Simulation summary

According to r²SCAN+rVV10, TiPt3Se8 [P2/m] has a density of states within about 0.4 eV of the Fermi level of 0.264 states/eV per atom. At the r2SCAN meta-GGA level, IrSn4 [P4/nbm] shows a density of states within about 0.2 eV of the Fermi level of 0.284 states/eV per atom. At the r2SCAN meta-GGA level, a neutral Mg-on-Cd antisite in MgCdZnS3 [Cm] (36-atom cell, from the pure elements) shows a formation energy of -1.66 eV. At the GGA-PBEsol level, rhombohedral Ba2NiCu [No. 160] shows a volume of 32.1 Å³/atom. At the r²SCAN+rVV10 level, an ultrathin sheet of monoclinic CrPd2O6 [No. 12] (2 ML) shows a mean distance to the nearest neighbour of 1.958 Å, a height between the outermost atoms of 6.331 Å and a mean spacing of the layers of 4.342 Å. As measured, ZrNi2Sn (Heusler, Fm-3m) has a band gap of 0 eV (a metal, no gap). According to GAM, hexagonal ZrNi2Sn [No. 194] has a calculated band gap of 0.00 eV. At the MACE-MPA-0 (machine-learned potential) level, triclinic Zr3TiTa6Si8 [No. 1] shows a transverse speed of sound in a polycrystal of 3.441 km/s and an elastic Debye temperature of 446.6 K. According to HSE06 hybrid DFT, a neutral vacancy on the molybdenum sublattice (V_Mo) (15-fold site) in monoclinic Mo9NiSi6 [No. 5] (pure-element reservoirs, 32-atom supercell) (remark: doubtful: it includes the strain energy of another functional's geometry) has a formation energy of 2.23 eV. At the HSEsol+SOC level, orthorhombic PbSn2Te3 (100) [No. 71] (9.0 Å slab) shows a calculated band gap of 0.74 eV. At the r2SCAN meta-GGA level, the neutral arsenic self-interstitial (As_i) in tetragonal CaLaPd5As2 [No. 123] (pure-element reservoirs, 36-atom supercell) shows a formation energy of 1.79 eV. At the HSE06+D3(BJ) level, Ge substituting for Ga (site 2 of 2) in InGaSe2 [Pmm2] (1 in 8) shows a calculated widest gap near the Fermi level of 0.521 eV and a calculated gap between filled and empty levels of 0.000 eV. According to BEEF-vdW, a zinc-on-gallium substitution (Zn_Ga) in tetragonal BaAgGaGe2 [No. 119] (sublattice concentration 1/5) has a substitution energy of -0.09 eV. According to rVV10, Sc2Pd2Sn [P4/mbm] has a density of states within about 0.4 eV of the Fermi level of 0.534 states/eV per atom. According to mBEEF, monoclinic Zr5P2Se4 [No. 12] has a density of states within about 0.4 eV of the Fermi level of 0.325 states/eV per atom. Experimentally, VO2 (P21/c) has a work function of 4.81 eV. According to DFT-LDA, the (001) surface of rutile VO2 [P42/mnm] (7.0 Å film) (remark: doubtful: the result may owe much to the strain of another method's geometry) has a work function of 4.61 eV. At the vdW-DF-cx level, an aluminum-on-silicon substitution (Al_Si) (site 1 of 4) in orthorhombic Ge2Si [No. 25] (sublattice concentration 1/16) shows a calculated widest gap near the Fermi level of 0.334 eV and a calculated gap between filled and empty levels of 0.000 eV.